Calculated properties

DFT-PBE gives TaGeSi (P3₂12) (+2% equibiaxial strain in (112̄0)) an average DOS within approximately ±0.2 eV of the Fermi level of 0.402 states/eV per atom, a total energy per atom referenced to zero strain of 14.97 meV atom⁻¹ and a ⟨σ∥⟩ (tension positive) of 7.358 GPa.
r²SCAN+rVV10 gives VSn₂S₆ (P3̄m1) (uniaxial [0001] strain of +1.5%) an average DOS within approximately ±0.2 eV of the Fermi level of 0.284 states/eV per atom, a DOS spin polarization near EF of 95.00 % and a largest local spin magnetic moment μ_spin of 1.367 Bohr magnetons.
PBE+D3(BJ) gives TaMoS₄ (P6̄m2) (-1% equibiaxial strain in (0001)) an average DOS within approximately ±0.2 eV of the Fermi level of 0.386 states/eV per atom, a total energy per atom referenced to zero strain of 3.452 meV atom⁻¹ and a ⟨σ∥⟩ (tension positive) of -2.829 GPa.
LDA (VWN) predicts that MgAuF₃ (Pm3̄m) has an average DOS within approximately ±0.2 eV of the Fermi level of 0.747 states/eV per atom.
DFT-r2SCAN predicts that ZrTi₃Si₂Ge₂ (Pm) ((010) biaxial strain, ε∥ = +1.6%, ε⊥ = 0) has an average DOS within approximately ±0.2 eV of the Fermi level of 0.421 states/eV per atom, a total energy per atom referenced to zero strain of 7.992 meV atom⁻¹ and a ⟨σ∥⟩ (tension positive) of 4.924 GPa.
DFT-PBEsol predicts that PbSnO₂Se (I4mm) (at a pressure of 3 GPa) has an average DOS within approximately ±0.2 eV of the Fermi level of 0.367 states/eV per atom.
DFT-PBE gives CaGaN (P4/nmm) (-0.8% biaxial strain in the (001) plane) an average DOS within approximately ±0.2 eV of the Fermi level of 0.146 states/eV per atom.
optB86b-vdW predicts that a sheet of ZrMo2S6 (on the lattice of ZrSn2S6) has an average DOS within approximately ±0.2 eV of the Fermi level of 0.513 states/eV per atom.
WC predicts that WMo₂ (C2/m) (+2% equibiaxial strain in (001)) has an average DOS within approximately ±0.2 eV of the Fermi level of 0.557 states/eV per atom.
DFT (LDA) gives lithium niobate-type TiFeO₃ (+0.75% equibiaxial strain in (0001)) (remark: doubtful) an average DOS within approximately ±0.2 eV of the Fermi level of 0.412 states/eV per atom and a DOS spin polarization near EF of -100 %.
revPBE predicts that AgCo (R3̄m) has an average DOS within approximately ±0.2 eV of the Fermi level of 0.994 states/eV per atom, a mean magnitude of the group velocity on the Fermi surface of 3.562 10⁵ m/s, a DOS spin polarization near EF of -70.86 % and a largest local spin magnetic moment μ_spin of 1.815 Bohr magnetons.
r²SCAN+rVV10 predicts that AgIn (P4/mmm) (P4/mmm before relaxation) has an average DOS within approximately ±0.2 eV of the Fermi level of 0.319 states/eV per atom and a mean magnitude of the group velocity on the Fermi surface of 12.86 10⁵ m/s.
DFT-PBEsol gives Hf₂TiCN₂ (I4mm) ((001) biaxial strain, ε∥ = +1%, ε⊥ = 0) an average DOS within approximately ±0.2 eV of the Fermi level of 0.328 states/eV per atom, a total energy per atom referenced to zero strain of 4.621 meV atom⁻¹ and a ⟨σ∥⟩ (tension positive) of 6.636 GPa.
DFT-PBEsol gives Th₃Si₂ (P4/mbm) (using the Th₃Ge₂ cell parameters) an average DOS within approximately ±0.2 eV of the Fermi level of 0.812 states/eV per atom.
DFT-PBE gives B2 NbRu an average DOS within approximately ±0.2 eV of the Fermi level of 1.617 states/eV per atom and a mean magnitude of the group velocity on the Fermi surface of 3.283 10⁵ m/s.
PW91 predicts that PtCoOSe (R3m) (uniaxial [11̄00] strain of +1.5%) (remark: doubtful) has an average DOS within approximately ±0.2 eV of the Fermi level of 0.490 states/eV per atom.
Measurements on unstrained FeBr2 (CdI2 type, P-3m1) find an ordered moment of 4.4 μB (for Fe, extrapolated to 0 K). r²SCAN+rVV10 predicts that CdI2-type FeBr₂ (P3̄m1) (+2% uniaxial deformation along [112̄0], cell otherwise fixed) has an average DOS within approximately ±0.2 eV of the Fermi level of 0.853 states/eV per atom, a mean magnitude of the group velocity on the Fermi surface of 1.501 10⁵ m/s, a DOS spin polarization near EF of -100 % and a largest local spin magnetic moment μ_spin of 3.582 Bohr magnetons.
DFT (LDA) predicts that Pb₂ZnSe₃ (P3̄m1) (remark: doubtful) has an average DOS within approximately ±0.2 eV of the Fermi level of 0.032 states/eV per atom.
DFT-PBE predicts that hexagonal MnNiGe (P63/mmc) has an average DOS within approximately ±0.2 eV of the Fermi level of 0.709 states/eV per atom, a DOS spin polarization near EF of -19.56 % and a largest local spin magnetic moment μ_spin of 2.911 Bohr magnetons.
DFT-PBEsol predicts that ordered TaGe₀.₅Sn₀.₅ (P3m1) has an average DOS within approximately ±0.2 eV of the Fermi level of 1.314 states/eV per atom and a mean magnitude of the group velocity on the Fermi surface of 3.180 10⁵ m/s.
DFT-PBE gives HfWCSi (R3m) an average DOS within approximately ±0.2 eV of the Fermi level of 0.392 states/eV per atom and a mean magnitude of the group velocity on the Fermi surface of 3.894 10⁵ m/s.
rSCAN predicts that ZrW₃Si₄ (Pmm2) (applied [001]–[010] shear of +3%) has an average DOS within approximately ±0.2 eV of the Fermi level of 0.385 states/eV per atom.
DFT-PBEsol gives SrHfNi₄Si₄ (C2/m) (-1.5% equibiaxial strain in (010)) an average DOS within approximately ±0.2 eV of the Fermi level of 0.607 states/eV per atom, a total energy per atom referenced to zero strain of 5.560 meV atom⁻¹ and a ⟨σ∥⟩ (tension positive) of -4.181 GPa.
TPSS gives AuIn₂Sn₂Sb (R3m) an average DOS within approximately ±0.2 eV of the Fermi level of 0.411 states/eV per atom.